DFT results

gaseous BCl3(thf)⁺, doublet, cation of: trichloro(tetrahydrofuran)boron | ωB97X-D3(BJ) | Hirshfeld charge on the B atom: 0.15 e | least positive Hirshfeld charge on one Cl atom: -0.03 e | most positive Hirshfeld charge on one Cl atom: 0.15 e | Hirshfeld charge on the tetrahydrofuran ligand: 0.59 e | Hirshfeld spin population on the B atom: 0.02 | lowest Hirshfeld spin population on one Cl atom: 0.00
tetragonal (P42/nmc) ZrO2 with Sr on 3.12% of the cation sites and compensating vacancies on 1.56% of the O sites, clamped to the polar phase's (001) plane at +1% biaxial strain, in its own lowest orientation, one quasi-random Zr31SrO63 cell | r2SCAN+rVV10 (remark: not checked against measurements; the tetragonal cell is distorted, and is tetragonal only on average) | shortest edge of the pseudocubic cell: 5.083 Å | middle edge of the pseudocubic cell: 5.117 Å | longest edge of the pseudocubic cell: 5.334 Å